crystal  space group  case  theory  remark  result  experiment
AlB2-type YSi₂  -  -  PBEsol  -  electronic DOS in a window of about ±0.2 eV centered on the Fermi energy 0.599 states/eV per atom; mean Fermi speed 6.759 10⁵ m/s; directionally averaged bare plasma frequency 6.850 eV; unscreened plasma energy in the basal plane 7.443 eV; ωp ∥ c 5.477 eV; bulk resistivity × MFP, directional mean 7.810 10⁻¹⁶ Ω m²  -
Ru2RhAg  P3m1  -  PBEsol  -  electronic DOS in a window of about ±0.2 eV centered on the Fermi energy 1.042 states/eV per atom; mean Fermi speed 4.079 10⁵ m/s; Hill-averaged shear modulus GH 104.8 GPa; Hill Young's modulus EH 274.8 GPa; C11 464.3 GPa; C12 189.3 GPa  -
CaCuO₂  P4/mmm, no. 123  -  PBE  -  electronic DOS in a window of about ±0.2 eV centered on the Fermi energy 0.174 states/eV per atom; mean Fermi speed 6.727 10⁵ m/s; directionally averaged bare plasma frequency 4.192 eV; unscreened plasma energy in the basal plane 5.117 eV; ωp ∥ c 0.583 eV; bulk resistivity × MFP, directional mean 18.93 10⁻¹⁶ Ω m²  -
WMoN₂  P6̄m2, no. 187  -  RPBE  -  electronic DOS in a window of about ±0.2 eV centered on the Fermi energy 0.558 states/eV per atom; mean Fermi speed 5.931 10⁵ m/s  -
L12 Ag₃In  -  -  PBEsol+D3(BJ)  doubtful  electronic DOS in a window of about ±0.2 eV centered on the Fermi energy 0.278 states/eV per atom  -
fluorite-type AuIn₂  -  +2% strain along the [110] axis, no transverse cell relaxation  PBEsol+D3(BJ)  -  electronic DOS in a window of about ±0.2 eV centered on the Fermi energy 0.351 states/eV per atom; mean Fermi speed 11.38 10⁵ m/s  -
Ta₂Si  I4/mcm, no. 140  under 8 GPa  LDA  -  electronic DOS in a window of about ±0.2 eV centered on the Fermi energy 0.546 states/eV per atom  -
AgCNi₃  Pm3̄m, no. 221  using the MgCNi₃ cell parameters  revPBE  -  electronic DOS in a window of about ±0.2 eV centered on the Fermi energy 0.872 states/eV per atom; spin polarization near the Fermi level 14.11 %; maximum local spin moment 0.218 μB  -
CsCl-type RuAl  -  -  r²SCAN  -  electronic DOS in a window of about ±0.2 eV centered on the Fermi energy 0.767 states/eV per atom; mean Fermi speed 5.739 10⁵ m/s  -
face-centered cubic Pt  -  -  PBEsol  -  electronic DOS in a window of about ±0.2 eV centered on the Fermi energy 1.784 states/eV per atom; mean Fermi speed 4.312 10⁵ m/s; directionally averaged bare plasma frequency 8.895 eV; bulk resistivity × MFP, directional mean 3.449 10⁻¹⁶ Ω m²  plasma energy 5.1 eV
TiNbC₂  P4/mmm, no. 123  -  PBEsol  -  electronic DOS in a window of about ±0.2 eV centered on the Fermi energy 0.319 states/eV per atom; mean Fermi speed 6.418 10⁵ m/s; directionally averaged bare plasma frequency 5.944 eV; unscreened plasma energy in the basal plane 5.887 eV; ωp ∥ c 6.058 eV; bulk resistivity × MFP, directional mean 9.505 10⁻¹⁶ Ω m²  -
B2 TiRu  Pm-3m  -  PBE+SOC  -  electronic DOS in a window of about ±0.2 eV centered on the Fermi energy 0.256 states/eV per atom; mean Fermi speed 7.012 10⁵ m/s  -
Hf₂CP  P3̄m1, no. 164  -  r²SCAN  -  electronic DOS in a window of about ±0.2 eV centered on the Fermi energy 0.472 states/eV per atom; mean Fermi speed 3.619 10⁵ m/s; Hill-averaged shear modulus GH 86.33 GPa; Hill Young's modulus EH 223.7 GPa; C11 331.4 GPa; C12 111.5 GPa  -
D019 MoRh₃  P6₃/mmc, no. 194  -  r²SCAN  -  electronic DOS in a window of about ±0.2 eV centered on the Fermi energy 0.789 states/eV per atom  -
NiAs-type SnCu  P6₃/mmc, no. 194  under 4 GPa  vdW-DF-cx  -  electronic DOS in a window of about ±0.2 eV centered on the Fermi energy 0.306 states/eV per atom; mean Fermi speed 11.63 10⁵ m/s  -
TiTa₂C₃  P3̄m1, no. 164  -  PBEsol  -  electronic DOS in a window of about ±0.2 eV centered on the Fermi energy 0.303 states/eV per atom  -